Calculated properties

We ran rev-vdW-DF2 on adsorbed WOF4 on tetragonal WSi2(112) (Si termination, 5.6 I/nm² preadsorbed) (in-plane cell area 1.24 nm²) (remark: this method missed its lab check on clean surfaces; the surface itself rearranges; the layer has a lower arrangement that the search missed; may include a further rebuilding of the surface) and found that its adsorption energy (negative if bound) is -0.41 eV. We ran r2SCAN with HSE06 band edges on C on O's site in YAG (Y3Al5O12) in Ia-3d (in the growth that favours it most, with chemical potentials relative to the elements of 0 eV for C and -5.36 eV for O) (remark: an unsure finite-size correction; not checked against measurements) and found that its formation energy with Fermi level at valence band top (charge +6) is -9.36 eV and its formation energy with Fermi level at valence band top (charge +5) is -7.57 eV. We ran LAK on r2SCAN geometries on substitutionally Ga-doped MgZnO2 (Pmc21, 6.25% of Mg sites, 1.3×10²¹ cm⁻³) (non-SOC calculation, ordered alloy host at its undoped r2SCAN lattice constants, periodic neutral impurity array) (remark: not checked against measurements) and found that its dopant scattering potential for electrons (rms matrix element times cell volume, between states 0.74 Å⁻¹ apart and 1.26 eV from the band edge) is 79 eV Å³. When an O atom (in C8H19O3Ti; bonded to C and Ti; one of 2 alike) of the adsorbed product of the step O-Ti(OtBu)3* + H2O → O-Ti(OH)(OtBu)2* + tBuOH (earlier: Ti(OtBu)4 binds at O-H and loses OtBu as tBuOH) on hydroxylated anatase TiO2(001), with 4.7 terminal OH per nm² (coverage 0.78 per nm²) is calculated with r2SCAN+rVV10 (remark: the real surface's full reconstruction is left out; the product may have lower forms), the bond length O-C is 1.43 Å, the bond length O-Ti is 1.78 Å and the height above the adsorbate-free surface's top heavy atom is 2.3 Å. We ran ωB97M-V//ωB97X-D3(BJ) on the gas-phase reaction RuCp2 + Si(OH)(OSiH3)3 → RuCp(OH) + Si(OSiH3)3(cyclo[CHCHCHCHCH]) (second reactant: a molecular model of a lone silanol; surface modeled: silica) (remark: another of the model's groups binds in the highest saddle, which may lie too low) and found that its Eckart tunneling factor at the highest transition state (100 °C) is 1, its Eckart tunneling factor at the highest transition state (200 °C) is 1, its Eckart tunneling factor at the highest transition state (300 °C) is 1 and its Eckart tunneling factor at the highest transition state (400 °C) is 1. We ran PBEsol on r2SCAN geometries on Bi migration by the vacancy mechanism in HfN in Fm-3m (on Hf's site, paired with a vacancy of Hf, rich limits set by the pure elements or spontaneous vacancies, ignoring other compounds) (remark: the same calculation in r2SCAN missed its lab check; diffusion in real samples may be far faster) and found that its activation energy of diffusion with equilibrium vacancies (Hf-rich) is 6.41 eV and its activation energy of diffusion with equilibrium vacancies (N-rich) is 4.51 eV. We ran harmonic transition-state theory on optB88-vdW//rev-vdW-DF2 on MoOCl3* dissociation to MoOCl2* + Cl* on H/Mo(110) with 10.7 H atoms/nm² (in-plane cell area 1.12 nm²) (remark: the same calculation in rev-vdW-DF2 missed its lab check on clean surfaces' barriers; it may split as it lands; the barrier may be too low, as DFT didn't follow the whole path; may be too fast, as any rise to the separated fragments isn't counted) and found that its log10 of the forward rate constant in s⁻¹ (200 °C) is 10.4, its log10 of the forward rate constant in s⁻¹ (300 °C) is 10.8 and its log10 of the forward rate constant in s⁻¹ (400 °C) is 11.1. We ran r2SCAN meta-GGA on Rh migration by the interstitial mechanism in TiSi in Pnma (axes b < c < a) and found that its Bader charge of Rh (at the transition state) is -1.55 e, its magnetic moment of Rh (at the transition state) is 0 μB, its relaxation volume (at the transition state) is 23.6 Å³, its shortest Rh-Ti distance (at the transition state) is 2.15 Å and its shortest Rh-Si distance (at the transition state) is 2.24 Å.